## isolated slab with 5 metal-atom layers built from bulk P21/c HfO$_2$ in the (111) orientation, with 1 × (O replaced by 2 F) on each face per 49 Å² cell
r2SCAN+rVV10 results
remark: not checked against measurements
effective coordination number (ECoN) of cation layer 1, counted from the surface (average of the two surfaces): 5.8
effective coordination number (ECoN) of cation layer 2, counted from the surface (average of the two surfaces): 6.7
effective coordination number (ECoN) of cation layer 3, counted from the surface (average of the two surfaces): 6.7

## a free-standing (001) film of 6 cation layers cut from tetragonal (P42/nmc) ZrO2, indexed on a 3.6 × 3.6 × 5.2 Å cell, with 1 HCl taken up on each face per 26 Å² cell
r2SCAN+rVV10 results
remark: not checked against measurements; the film left that phase as it relaxed, and what it became depends on the search
effective coordination number (ECoN) of cation layer 1, counted from the surface (average of the two surfaces): 5.9
effective coordination number (ECoN) of cation layer 2, counted from the surface (average of the two surfaces): 6.4
effective coordination number (ECoN) of cation layer 3, counted from the surface (average of the two surfaces): 6.6

## free-standing (112) slab of tetragonal (P42/nmc) Hf$_{0.5}$Zr$_{0.5}$O$_2$ with 8 cation layers, indexed on a 3.6 × 3.6 × 5.2 Å cell, Hf and Zr in alternate planes, with 3 HF taken up on each face per 37 Å² cell
r2SCAN+rVV10 results
remark: not checked against measurements; it may have no barrier to the lower form; only metastable
effective coordination number (ECoN) of cation layer 1, counted from the surface (average of the two surfaces): 6.5
effective coordination number (ECoN) of cation layer 2, counted from the surface (average of the two surfaces): 5.9
effective coordination number (ECoN) of cation layer 3, counted from the surface (average of the two surfaces): 6.5
effective coordination number (ECoN) of cation layer 4, counted from the surface (average of the two surfaces): 6.4